Calculated properties

| Compound | Symmetry | Method | Formation energy [eV per atom] |
|---|---|---|---|
| C2HfOSc2 | P-3m1 | r2SCAN meta-GGA | -1.8 |
| AlLaO6SrTi | F-43m | r2SCAN meta-GGA | -3.5 |
| N4Y3Zn2 | R-3m | r2SCAN meta-GGA | -1.2 |
| AlAu3CuGa3Te8 | P-4 | r2SCAN meta-GGA | -0.3 |
| B6BeSc4 | Cmmm | r2SCAN meta-GGA | -0.7 |
| HgLi2SiTe4 | I-42m | HSE06+D3 | -0.5 |
| P3Pd | Im-3 | DFT (PBEsol) | -0.4 |
| GeV | P213 | r2SCAN meta-GGA | -0.3 |